First-principles data

* calcium titanium iridium germanide (CaTiIr2Ge) (space group I-4m2, No. 119), neutral Ti-on-Ca antisite defect (TiCa), supercell size: 25 atoms: hybrid DFT (HSE06) near-Fermi-level density of states (DOS, window half-width ≈ 0.4 eV) 0.482 states/eV per atom